DFT results

Crystal  Space group  Case  Theory  Remark  Calculated minimum direct energy gap [eV]  measured
Ge2SbAlTe5  P3m1, #156  -  hybrid DFT (HSE06)  -  0.750  -
WO3  Pm-3m  +1% uniaxial strain along [001]  rev-vdW-DF2  -  1.702  unstrained WO3 (P21/c): smallest direct gap = 3.5 eV (direct optical gap, photoelectrochemical)
HSnPO3  -  2D sheet, in-plane uniaxial ε = +0.75%, ⊥ shortest lattice translation  HSE06@PBE  -  5.339  -
lead monosulfide  F-43m, #216  -  DFT (PBE)  -  1.223  PbS (rocksalt, Fm-3m): smallest direct gap = 0.41 eV (300 K, direct)
lanthanum yttriate  P3m1, #156  P = 7.5 GPa  PBE0@PBE  -  6.948  -
Ba6GeN2Te  P-6m2, #187  -  HSE06@PBE  doubtful: the step to a band edge, which was taken from another method's bands, may not hold here  0.705  -
Mg3CdZn4O8  Pm  at 12 GPa  HSE06@PBE  -  3.274  -
hexagonal La2O3  P-3m1  -  vdW-DF  -  4.101  La2O3 (C-form, Ia-3): optical gap = 5.6 eV (film, onset of strong absorption, UV absorption edge)